An O atom (of a hydroxyl; neighbours Ga at 1.94 Å (which has 4 O), Zn at 2.07 Å (4 O), Zn at 2.44 Å (5 O); H at 0.990 Å; 0.99 Å from the defect) at interstitial H (charge -1; as a hydroxyl; nearest metals Ga at 2.4 Å, Ga at 2.5 Å, Zn at 2.5 Å, Zn at 3.2 Å and In at 3.4 Å) in amorphous InGaZnO4 with a low mass density of 4.75 g cm⁻³ was studied in r2SCAN meta-GGA (remark: not checked against measurements; a learned potential made the glass; metals trap two of the electrons, and in HSE06 such forms are almost never as stable as charge +1; includes a lasting rearrangement of the glass; without the cell's charged background, about 0.2 eV higher per unit of positive charge; with the core hole its sign may differ), where its initial-state oxygen 1s core-electron binding energy minus its mean value in the film without defects equals 1.11 eV and its initial-state ΔBE(O 1s) vs. the same atom without the defect equals 1.62 eV.